formula	symmetry	method	remark	magnetization M [μB/atom]
ordered TaFeRuGa0.6Al0.4	P4/nmm	r²SCAN	the magnetic order is undecided	0.03
HfV2MoO10	Pmn21	r²SCAN+rVV10	-	0.00
KReN2	P63/mmc	r²SCAN	-	0.00
bismuth fluoride	P6_3/mmc	r²SCAN+D4	-	0.00
ThAgAsO	R-3m	r²SCAN	-	0.00
Cs3SnTe3	C2/c	HSEsol	-	0.00
In2Si2O5	Ibam	r²SCAN	-	0.00
Mn4GeS8	F222	r²SCAN	-	0.00